VFeGaC (space group No. 164) by PBEsol+DMFT -> maximum PM-phase persistent d-shell moment 0.946 μ_B, instantaneous d-shell moment (maximum over sites) 1.895 μ_B, quasiparticle mass enhancement factor m*/mb 2.108